First-principles data

formula & symmetry & method & formation energy [eV/atom] \\
\hline
PdInGa3 & P2_1/m & r2SCAN & -0.23 \\
SmGa6 & P4/nbm & r2SCAN & -0.38 \\
MgAu3 & P63/mmc & r2SCAN & -0.40 \\
Li6ReO6 & P-1 & r2SCAN & -2.07 \\
Rb2Cu2GeCl6 & C2/m & r2SCAN+rVV10 & -1.31 \\
Zr4AgSi4 & C2/m & r2SCAN & -0.81 \\
ScBC & Immm & r2SCAN & -0.58 \\
Rb2NaUCl6 & P21/c & r2SCAN+U & -2.25 \\